Computed values

| crystal | symmetry | method | result |
|---|---|---|---|
| Na2ZnMnO4 | P-6m2 | SevenNet-l3i5 (machine-learned potential) | C44 33.03 GPa; Poisson's ratio (Voigt–Reuss–Hill average) 0.334; aggregate compressional wave velocity VP 5.001 km/s; isotropic aggregate VS 2.499 km/s; θD from the mean sound velocity 352.0 K |
| rhombohedral CoAl | R3̄m, #166 | r2SCAN | magnetic moment per atom 0.54 Bohr magnetons per atom |